Calculated properties

Q: What does rev-vdW-DF2 give for the transfer of one hydrogen atom from H₂O* to the surface, leaving OH*, on Rh(211) initially covered with 1.7 Cp rings/nm² (1.78 nm² cell) (remark: this method missed its lab check on clean surfaces' barriers; the search may have missed a lower arrangement of the layer; any barrier to entering the layer is left out)?
A: The transition-state energy relative to the gas-phase reactant is 0.07 eV.

Q: What does r2SCAN+rVV10 give for the antipolar o-phase of ZrO₂ with space group P 2_1/b 2_1/c 2_1/a (Pbca) (clamped to the polar phase's (011) plane at -3% biaxial strain, in its own lowest orientation) (remark: not checked against measurements)?
A: The energy relative to the polar orthorhombic Pca2_1 film is -18.4 meV per formula unit.

Q: What does HISS give for hydrogen interstitial close to the amorphous HfO₂/amorphous SiO₂ interface (0.1 Å into the amorphous HfO2 from interface 1, bonded to 1 O at charge +1, bonded to 1 Si at charge -1) (remark: one site in one model; a metastable level in HSE06; includes a wider rearrangement of the stack; the H stays a proton, with its electrons on the stack's own atoms; not converged with the cell's size; the same calculation in HSE06 missed its lab check)?
A: The (0/-1) charge transition level above the a-HfO₂ VBM is 2.57 eV.

Q: What does r2SCAN give for Al on Si's site next to a vacancy of C in 4H-SiC (P63mc) (on the hexagonal site of C and the quasi-cubic site of Si, net spin 0 μB at charge +1 and 1 μB at charge 0, in a metastable form at charge +1) (remark: from an extrapolated curve; such barriers missed their lab check, and real ones can be far lower)?
A: The electron capture barrier Eb (classical, CCD, initial charge state q = +1) is 0.46 eV.

Q: What does LDA on r2SCAN+rVV10 geometries give for a free-standing (100) slab of polar orthorhombic (Pca21) HfO₂ with 6 cation layers (polar axis c, 1×2 cell, bare, doped with 2 Sc for Hf and 1 O vacancy per 51 Å² cell, dopants in the outermost cation layer) (remark: not checked against measurements)?
A: The solution energy of scandium for host + bixbyite Sc₂O₃ → Sc-doped host + monoclinic HfO₂ is -0.203 eV per Sc and the E_vac offset change vs. undoped film (dopant-side face − far face) is -0.42 eV.

Task: estimate the HSE06 on r2SCAN geometries result for a Ga atom (neighbours O at 1.90, 1.98, 1.99, 2.03, 2.05 and 2.11 Å; nearest metal In at 3.04 Å; 2.22 Å from the defect) at interstitial H (charge +1; as a hydroxyl; nearest metals Ga at 2.2 Å, In at 2.6 Å, In at 3.0 Å, Ga at 3.1 Å and In at 3.2 Å) in a-InGaO (In:Ga = 3:1) (remark: such values missed their lab check; a learned potential made the glass).
Answer: C_Q (e²qQ/h) of ⁷¹Ga -16.3 MHz and EFG asymmetry parameter η 0.80

Task: estimate the RPBE on r2SCAN geometries result for Cd on the Ta site in TaB₂ (P6/mmm) (remark: not checked against measurements).
Answer: defect formation energy of dissolved Cd, chemical potentials fixed by bulk Cd and bulk Ta 4.43 eV

Q: What does binary-encounter-Bethe (BEB) theory on Hartree-Fock orbitals with an ωB97M-V threshold give for gaseous AsH2(NMe2) (name: (dimethylamino)arsine) (remark: this method missed its lab check)?
A: The maximum total electron ionization cross section σ_max is 12.4 Å².

Q: What does HSE06 give for In on the Hf site adjacent to a Li interstitial defect in monoclinic HfO₂ (charge -1, spin 1/2, about C1 symmetry, nucleus: Hf with 7 O at 2.04 to 2.24 Å, 3.6 Å from the atom with the most spin) (remark: hardly checked against measurements for such a metal; this charge is never the stable one; the orbital term is left out, and may be large; the isotropic part lacks core polarization)?
A: The ¹⁷⁷Hf A-tensor eigenvalue of smallest magnitude is 9.21 MHz, the intermediate-magnitude principal value of the ¹⁷⁷Hf hyperfine tensor is 10.1 MHz and the largest-magnitude principal value of the ¹⁷⁷Hf hyperfine tensor is 10.3 MHz.

Q: What does HSE06 give for V_O + 2 H near the a-La₂O₃/a-SiO₂ interface (1.6 Å into the amorphous SiO2 from interface 1) (remark: one site in one model; shallow levels aren't counted; the passivant doesn't stay bonded at the defect; the defect moves or rebonds away from this site; its depth differs with its charge)?
A: The stable charge state at the a-La₂O₃ VBM is 4 e and the stable charge state with the Fermi level at the conduction band minimum of a-La₂O₃ is 0.00 e.

Task: estimate the HSE06 result for O on the P site adjacent to a H interstitial defect in 3C-GaP (charge +1, spin 1/2, about Cs symmetry, nucleus: P with 4 Ga at 2.35 to 2.36 Å, 5.82 Å from the atom with the most spin, mean of 2 alike) (remark: this charge is never the stable one).
Answer: Voronoi atomic spin population ρ 0.016 electrons, local s-channel spin population (PAW-sphere projection) 0.002 electrons and net p-electron spin within the atom's projector augmented-wave sphere 0.009 electrons

Q: What does r2SCAN on HSE06 geometries give for Ge on the Si site adjacent to a Na interstitial defect in quartz (SiO₂) (P3₂21) (charge 0, spin 1/2, about C1 symmetry, nucleus: O with 1 Si at 1.59 Å and 1 Ge at 1.82 Å, 1.82 Å from the atom with the most spin) (remark: this charge is never the stable one)?
A: The Voronoi atomic spin population ρ is 0.170 electrons.

Task: estimate the r2SCAN result for Au on the Ga site in ordered Ga₀.₁₂₅Al₀.₈₇₅N (Cm) (an ordered alloy) (remark: the spin is unsure).
Answer: number of unpaired electrons in the +2 charge state 2, number of unpaired electrons in the +1 charge state 3, number of unpaired electrons in the 0 charge state 2, number of unpaired electrons in the -1 charge state 1, number of unpaired electrons in the -2 charge state 0.0 and Au site-projected magnetic moment inside the PAW augmentation sphere, defect charge +2 0.46 Bohr magnetons

Task: estimate the TASK on r2SCAN geometries result for W_Ge-doped rutile-type GeO₂ (P42/mnm) at 2.08% Ge-site occupancy (7.5×10^20 cm^-3) (periodic array of neutral dopants, at the undoped r2SCAN lattice, site symmetry mmm, no spin-orbit coupling) (remark: not checked against measurements; another form is close in energy, and other methods may prefer it).
Answer: computed second-lowest majority-spin impurity band in the forbidden gap, mean energy relative to the valence band edge 3.07 eV, computed bottom of the second majority-spin impurity band from the bottom of the gap, above the valence-band edge 3.06 eV, computed upper edge of the second-lowest majority-spin in-gap impurity band relative to the VBM 3.07 eV, electron occupancy of the next-to-lowest majority-spin impurity band in the gap 100 %, W site projection of the second-lowest spin-majority in-gap defect band 70 % and proportion of the second-lowest in-gap impurity band localised on the neighbours of W (majority spin) 19 %

Task: estimate the HSE06 on r2SCAN geometries result for a Ga atom (bonded to 5 O; 2.45 Å from the defect) at an O vacancy holding two H (charge +2; as one H on metal and a hydroxyl; the missing O was bonded to 1 In, 1 Ga and 2 Zn; nearest metals Zn at 1.9 Å, Zn at 2.0 Å, Ga at 2.2 Å, In at 2.4 Å and Ga at 3.5 Å) in amorphous In-Ga-Zn oxide (In:Ga:Zn = 1:4:1) (remark: such values missed their lab check; a learned potential made the glass; the structure isn't a minimum in HSE06).
Answer: C_Q (e²qQ/h) of ⁷¹Ga 20.4 MHz

Task: estimate the ωB97M-V//ωB97X-D3(BJ) result for the gas-phase dissociation ZrF4(PH3)⁻ (in loosely held pieces) → ZrF3(PH3) + F⁻ (remark: not checked against measurements).
Answer: ΔE of dissociation at 0 K 3.73 eV